Simulation summary

Calculations on Hg₂MgZnSe₄ (I4̄) with DFT-LDA (remark: doubtful: it includes the strain energy of another functional's geometry) yield an energy of mixing from HgZnSe2 and HgMgSe2 in the I-42d structure of 2.485 meV/atom.